zinc silicon nitride (ZnSiN₂) (space group R3m, rhombohedral) was studied in PET-MAD-S 1.6 (machine-learned potential), where its compression modulus equals 186 GPa.